Crystal & Symmetry & Case & Method & Remark & Result \\
\hline
hexagonal boron nitride & - & vacancy–carbon complex ($\mathrm{Va_{N}}$–$\mathrm{C_{N}}$), at the measured lattice, charge +1, spin 1/2, about Cs symmetry, nucleus: C with 3 B at 1.51 to 1.54 Å, part of the defect and with the most spin & DD-PBE0 on HSE06 geometries & - & carbon-13 contact hyperfine coupling 33.4 MHz; dipolar part of the ¹³C hyperfine interaction, (A∥ − A$_{iso}$)/2 54.1 MHz; N↑ − N↓ in the atom's Voronoi cell 0.602 electrons \\
C (carbon) & Fd$\bar{3}$m & oxygen–magnesium complex ($\mathrm{O_{C}}$–$\mathrm{Mg_{C}}$), charge +1, spin 3/2, about Cs symmetry, nucleus: C with 4 C at 1.52 to 1.55 Å, 5.38 Å from the atom with the most spin, mean of 2 alike & PBEsol on HSE06 geometries & the ground state is unsure & carbon-13 contact hyperfine coupling 8.09 MHz; dipolar part of the ¹³C hyperfine interaction, (A∥ − A$_{iso}$)/2 1.69 MHz; N↑ − N↓ in the atom's Voronoi cell 0.037 electrons \\
4H-silicon carbide & - & oxygen–magnesium complex ($\mathrm{O_{i}}$–$\mathrm{Mg_{Si}}$), 4H polytype, charge +1, spin 1/2, on the quasi-cubic site of Si, about C1 symmetry, nucleus: C with 3 Si at 1.86 to 1.87 Å and 1 Mg at 2.10 Å, with the most spin & r2SCAN on HSE06 geometries & in a test radical the isotropic part was over 25% off the all-electron value & carbon-13 contact hyperfine coupling 77.8 MHz; dipolar part of the ¹³C hyperfine interaction, (A∥ − A$_{iso}$)/2 48.1 MHz \\
α-alumina & R$\bar{3}$c & zinc–carbon complex ($\mathrm{Zn_{Al}}$–$\mathrm{C_{O}}$), charge +2, spin 1/2, about C1 symmetry, nucleus: C with 2 O at 1.41 to 1.42 Å, 1 Zn at 2.11 Å and 1 Al at 2.18 Å, part of the defect and with the most spin & r2SCAN on HSE06 geometries & in a test radical the isotropic part was over 25% off the all-electron value & carbon-13 contact hyperfine coupling 165 MHz; dipolar part of the ¹³C hyperfine interaction, (A∥ − A$_{iso}$)/2 73.7 MHz \\
sinoite (disilicon dinitride oxide) & - & carbon–carbon complex ($\mathrm{C_{N}}$–$\mathrm{C_{N}}$), charge 0, spin 1, about C1 symmetry, nucleus: C with 3 Si at 1.81 to 1.82 Å, part of the defect and with the most spin & PBEsol on HSE06 geometries & - & carbon-13 contact hyperfine coupling 34.4 MHz; dipolar part of the ¹³C hyperfine interaction, (A∥ − A$_{iso}$)/2 30.3 MHz; N↑ − N↓ in the atom's Voronoi cell 0.784 electrons \\
beta-gallium oxide & C2/m & magnesium–carbon complex ($\mathrm{Mg_{Ga}}$–$\mathrm{C_{O}}$), charge 0, spin 1/2, on the O site with 3 Ga at a mean 1.91 Å and the Ga site with 6 O at a mean 2.00 Å, about C1 symmetry, nucleus: C with 1 O at 1.42 Å and 2 Ga at 1.93 to 2.02 Å, part of the defect and with the most spin & HSE06 & - & carbon-13 contact hyperfine coupling 95.4 MHz; dipolar part of the ¹³C hyperfine interaction, (A∥ − A$_{iso}$)/2 66.4 MHz; N↑ − N↓ in the atom's Voronoi cell 0.710 electrons; atomic s spin population ρ$_{s}$ (PAW sphere) 0.026 electrons; spin-up minus spin-down p occupation in the atom's PAW sphere 0.356 electrons \\
HfO2 & Pca21 & C on O's site next to Sc on Hf's site, charge 0, spin 1/2, on the O site with 3 Hf at a mean 2.10 Å, about C1 symmetry, nucleus: C with 1 O at 1.42 Å, 1 Sc at 2.21 Å and 3 Hf at 2.21 to 2.75 Å, part of the defect and with the most spin & PBEsol on HSE06 geometries & this charge is never the stable one; the electron may be partly the host's own & carbon-13 contact hyperfine coupling 31.3 MHz; dipolar part of the ¹³C hyperfine interaction, (A∥ − A$_{iso}$)/2 50.9 MHz; N↑ − N↓ in the atom's Voronoi cell 0.564 electrons \\